- CH2OH adsorbed on Mo(321) precovered with 7.2 Cl per nm², 1.11 nm² cell: RPBE//rev-vdW-DF2 (remark: the same calculation in rev-vdW-DF2 missed its lab check on clean surfaces) E_f [CH4(g)/H2O(g)/H2(g) reference] 1.94 eV, ΔE_ads relative to the clean surface (positive = weaker adsorption) 0.96 eV
- diffusion of the Si vacancy along the Σ3 (112)[1-10] symmetric tilt grain boundary in fluorite CoSi2: DFT-r2SCAN (remark: not checked against measurements) energy change on moving the defect from bulk CoSi2 to the boundary (negative if energetically favourable) -0.78 eV
- T-phase (P4mm) PbZr0.5Ti0.5O3 (001) layer between two grounded Cr (001) contacts, 17 cation planes thick, ending in (Zr,Ti)O2, ordered alloy, bcc Cr strained to fit the film, abrupt single-domain model, planes counted from the interface that the polarization points away from: r2SCAN+rVV10 (remark: not checked against measurements) out-of-plane polar offset Δz(cation–anion) at cation plane 13 0.34 angstrom, out-of-plane polar offset Δz(cation–anion) at cation plane 14 0.46 angstrom, out-of-plane polar offset Δz(cation–anion) at cation plane 15 0.34 angstrom, out-of-plane polar offset Δz(cation–anion) at cation plane 16 0.48 angstrom, out-of-plane polar offset Δz(cation–anion) at cation plane 17 0.22 angstrom
- single Ta atom on unsupported pristine monolayer hexagonal BN at 2% equibiaxial tensile strain: rev-vdW-DF2 on r2SCAN+rVV10 geometries (remark: not checked against measurements; assumes that the spin changes freely) permeation barrier across the sheet, referenced to the landing site 3.43 eV
- pristine (10-10) face of GaN, ordered monolayer of the thiol C2H6S (R-SH → RS* + H*, R = ethyl, H* on a surface anion), coverage 2.43 molecules nm⁻², 2 per surface cell: optB88-vdW on rev-vdW-DF2 geometries (remark: not checked against measurements) reaction energy per molecule relative to the uncoated surface and gas-phase molecules (negative = favorable) -2.93 eV
- AlSc in Pm-3m, No. 221, S at a vacancy trap on the Al sublattice, S coordination: 1 Al + 4 Sc: RPBE on rescaled r2SCAN geometries (remark: not checked against measurements) binding energy of interstitial sulfur to the vacancy excluding ZPE (positive for attraction) 1.43 eV, zero-point-corrected vacancy binding energy E_bind of interstitial S (ZPE from r2SCAN, positive when binding is favorable) 1.44 eV
- bare Pt(111), surface Pt atom (bonded to 9 Pt, and to C of the adsorbate; 0.1 Å above the adsorbate-free surface's top heavy atom; one of 2 alike) beside intact adsorbed acetylacetone (enol), coverage 0.94 per nm²: RPBE ΔSCF on r2SCAN+rVV10 geometries (remark: its lab check passed, but had no case like this) E_B(Pt 4f7/2) (E_F = 0, calibrated to one experimental line) 71.28 eV, Pt 4f7/2 CLS relative to the substrate component 0.22 eV
- AlN(0001) with H2O adsorbed on a quarter of the first-layer Al atoms and OH on all the others, intact adsorbed ZrCl4, adsorption density 1.00 nm⁻²: r2SCAN on r2SCAN+rVV10 geometries (remark: the slab has an unscreened polarization field; the surface is metastable, as it has a lower form; partly dissociated, with a bond stretched by over 18%; a bond of the surface opens) change in vacuum level on adsorption (after minus before) 1.81 eV